{"formula": "trigonal Li2SnF6 (lithium hexafluorostannate)", "sg": "No. 149", "xc": "DFT-PBEsol", "heat of formation [eV per atom]": -2.73}
{"formula": "orthorhombic In5As2Sb3", "sg": "No. 44", "xc": "PET-OMAD-S (machine-learned potential)", "remark": "without LO-TO splitting", "maximum zone-center phonon frequency (no LO-TO splitting) [cm⁻¹]": 210}
{"formula": "BiInAs2", "sg": "R3m", "xc": "rev-vdW-DF2", "V/N [Å³ per atom]": 25.4}
{"formula": "tetragonal Ge9Sn", "sg": "No. 82", "case": "biaxially strained by +0.8% in the (001) plane", "xc": "optPBE-vdW", "DOS within ~0.2 eV of E_F [states/eV per atom]": 0.034, "total energy per atom referenced to zero strain [meV atom⁻¹]": 0.874, "mean in-plane stress σ_∥ (positive = tensile) [GPa]": 0.788}
{"formula": "monoclinic Na2LaSbSe4", "sg": "No. 10", "xc": "WC", "CBM effective mass [mₑ]": 0.23}
{"formula": "rhombohedral Ti4NbCN4", "sg": "No. 160", "xc": "MACE-MPA-0 (machine-learned potential)", "lowest optical-branch frequency at the BZ center (negative for an imaginary mode) [cm⁻¹]": 110.7}
{"formula": "orthorhombic Mg3HfTi2Ag6", "sg": "No. 65", "case": "+1% [100] uniaxial strain", "xc": "MS-PBEl", "magnetization M [μB/atom]": 0.26}
{"formula": "monoclinic Sr2CaIrSe6", "sg": "No. 14", "xc": "DFT (LDA)", "DOS within ~0.4 eV of E_F [states/eV per atom]": 0.475}
{"formula": "VSe2", "sg": "P-3m1", "case": "spins alternating (10-10) planes", "xc": "MS-PBEl", "remark": "doubtful", "magnetization M [μB/atom]": 0.00}
{"formula": "orthorhombic Mg3PdAu5Zn3", "sg": "No. 44", "case": "uniaxial strain ∥ [100]: +1.5%, transverse dimensions constant", "xc": "DFT-r2SCAN", "DOS within ~0.4 eV of E_F [states/eV per atom]": 0.251, "total energy per atom referenced to zero strain [meV atom⁻¹]": 2.023, "uniaxial tensile stress (negative in compression) [GPa]": 2.490}
{"formula": "hexagonal Ir4Co5Ni", "sg": "No. 187", "xc": "DFT-PBEsol", "heat of formation [eV per atom]": 0.09}
{"formula": "monoclinic Mg2AgAu3Cu10", "sg": "No. 8", "xc": "PET-MAD-S 1.6 (machine-learned potential)", "remark": "without LO-TO splitting", "maximum zone-center phonon frequency (no LO-TO splitting) [cm⁻¹]": 400}
{"formula": "cubic BaCaTaNbO6", "sg": "No. 216", "xc": "optB88-vdW", "V/N [Å³ per atom]": 13.6}
{"formula": "monoclinic OsTeSe", "sg": "No. 10", "xc": "SCAN+rVV10", "V/N [Å³ per atom]": 20.6}
{"formula": "rhombohedral Sc4NiAu2Ga", "sg": "No. 166", "xc": "MACE-MPA-0 (machine-learned potential)", "bulk modulus K [GPa]": 85}
{"formula": "C20Br14N4", "sg": "P-1", "case": "at 3 GPa", "xc": "WC", "CBM effective mass [mₑ]": 1.59}
{"formula": "trigonal In2Al4As5Sb", "sg": "No. 156", "xc": "rSCAN", "V/N [Å³ per atom]": 25.7}
{"formula": "Mn4CoPtNi4", "sg": "P4/m", "case": "+3% biaxial strain in the (001) plane", "xc": "v2-sregTM", "remark": "not the ground state", "DOS within ~0.2 eV of E_F [states/eV per atom]": 0.739, "electron spin polarization in an energy window around E_F [%]": 7.16, "maximum spin magnetic moment on a single atom [μB]": 3.359}
{"formula": "ZnSnSb2", "sg": "I-42d", "case": "+3% uniaxial strain along [100]", "xc": "vdW-DF-C09", "V/N [Å³ per atom]": 32.2}
{"formula": "monoclinic PbS2 (lead(IV) sulfide)", "sg": "No. 14", "xc": "r2SCAN+rVV10", "remark": "without LO-TO splitting", "maximum zone-center phonon frequency (no LO-TO splitting) [cm⁻¹]": 494}
{"formula": "hexagonal LuNi5", "sg": "No. 191", "case": "+3% [0001] uniaxial strain", "xc": "DFT-PBEsol", "DOS within ~0.2 eV of E_F [states/eV per atom]": 1.070, "electron spin polarization in an energy window around E_F [%]": -23.85, "maximum spin magnetic moment on a single atom [μB]": 0.344, "total energy per atom referenced to zero strain [meV atom⁻¹]": 10.11, "uniaxial tensile stress (negative in compression) [GPa]": 8.267}
{"formula": "orthorhombic HfBi2", "sg": "No. 62", "xc": "OFR2", "V/N [Å³ per atom]": 25.8}
{"formula": "monoclinic BeZn2Te2Se", "sg": "No. 8", "xc": "DFT-PBEsol", "Debye temperature from elastic constants [K]": 265.1}
{"formula": "tetragonal Ti2CoN2", "sg": "No. 139", "xc": "MACE-MPA-0 (machine-learned potential)", "heat of formation [eV per atom]": -1.32}
{"formula": "tetragonal MnSn2 (manganese distannide)", "sg": "No. 140", "case": "+1.6% [001] uniaxial strain", "xc": "DFT-PBEsol", "cell length a [Å]": 6.484, "lattice constant c [Å]": 5.404, "calculated density [g cm⁻³]": 8.549, "mean nearest-neighbour (NN) spacing [Å]": 2.749, "shortest Sn–neighbor distance in the first coordination shell [Å]": 2.773, "largest Sn–ligand distance in the first coordination shell [Å]": 3.446, "measured": "unstrained MnSn2 (CuAl2 type (C16), I4/mcm): a = 6.65, c = 5.43 Å"}
{"formula": "Hg3Zn3S4Se2", "sg": "P3m1", "case": "-1.5% uniaxial strain along [11-20]", "xc": "DFT-PBEsol", "total energy per atom referenced to zero strain [meV atom⁻¹]": 0.974, "uniaxial tensile stress (negative in compression) [GPa]": -0.807}
{"formula": "hexagonal Hf4AlC2Te", "sg": "No. 187", "xc": "DFT-HSE06", "calculated bandgap [eV]": 0.00}
{"formula": "CdGa4Sb4Se", "sg": "R3m", "xc": "DFT-r2SCAN", "calculated E_g^dir [eV]": 0.374}
{"formula": "trigonal TlGeSbBr6", "sg": "No. 149", "xc": "DFT-r2SCAN", "remark": "doubtful", "CBM effective mass [mₑ]": 0.45}
{"formula": "AgInGa5", "sg": "P4/mmm", "case": "-2.4% biaxial strain in the (110) plane", "xc": "DFT (LDA)", "DOS within ~0.2 eV of E_F [states/eV per atom]": 0.407}
{"formula": "trigonal Hf2VS2Se4", "sg": "No. 164", "xc": "HSE06+D3(BJ)", "maximum spin magnetic moment on a single atom [μB]": 1.316}
{"formula": "SnTe2", "sg": "P63mc", "case": "+3% uniaxial strain along [0001]", "xc": "r2SCAN+D3(BJ)", "V/N [Å³ per atom]": 32.3}